DFT results

Compound & Case & Method & Remark & Mean S-Ir ICOHP (added S bonded to 3 Ir) [eV] & Mean S-Ir bond order ICOBI (added S bonded to 3 Ir) \\
\hline
clean Ir(100) surface after uptake of 13.6 S atoms/nm² & in-plane supercell area: 1.18 nm2 & r²SCAN+rVV10 & a rebuilt layer, which a real surface needn't reach; from a provisional projection & -3.24 & 0.52 \\